Computed values

crystal & symmetry & functional & result & measured \\
\hline
Pd$_5$B$_2$ & C2/c & r²SCAN & C$_{abs}$/V of a small sphere in water (400–700 nm) 19 μm²/μm³; C$_{abs}$/V of a small sphere in water (700–1350 nm) 4.8 μm²/μm³ & - \\
chalcopyrite InGaSb$_2$ & - & r2SCAN+rVV10 & basal-plane hole effective mass 0.32 m₀; c-axis hole mass m$_h$,c 0.31 m₀ & Ga0.5In0.5Sb (alloy, F-43m): hole mass 0.37 m_e (polycrystal, 1.3e+20 carriers per cm³, 300 K, p-type, infrared reflectivity), hole mass 0.19 m_e (polycrystal, 2.6e+17 carriers per cm³, 300 K, p-type, infrared reflectivity) \\
Y$_8$GaSn$_2$ & C2/m & r²SCAN & V$_{zz}$ at the Ga nucleus 3.22 ×10²¹ V/m²; EFG asymmetry (Ga) 0.35; Ga quadrupolar coupling constant C$_Q$ (absolute value) 13.3 MHz; Ga NQR frequency ν$_{NQR}$ (highest line) 6.80 MHz; V$_{zz}$ at the Sn nucleus 7.80 ×10²¹ V/m²; EFG asymmetry (Sn) 0.40 & - \\
Rb8As2Se & Immm & HSE06 & calculated band gap 0.83 eV & - \\
Li8IrO6 & R-3 & r²SCAN & net magnetization 0.00 μB/atom & - \\
Y4RuZn3 & P4/mmm & r²SCAN & density of states at the Fermi energy 0.73 per eV per atom & - \\
Rb$_2$TiBr$_5$Cl & I4mm & r2SCAN+rVV10 & electron density-of-states effective mass 4.4 m₀; effective density of states for electrons at T = 300 K 2.3e+20 cm⁻³; energy difference between the first and second conduction bands 0.01 eV; m$_h$ 1.4 m₀; m$_{dh}$* 3.1 m₀; effective density of states for holes at T = 300 K 1.3e+20 cm⁻³ & - \\
Sr$_6$N$_3$H$_2$I & P$\bar{3}$m1 & r²SCAN & electron density-of-states effective mass 1.9 m₀; effective density of states for electrons at T = 300 K 6.4e+19 cm⁻³; energy difference between the first and second conduction bands 0.07 eV; m$_h$ 18 m₀; m$_{dh}$* 31 m₀; effective density of states for holes at T = 300 K 4.2e+21 cm⁻³ & - \\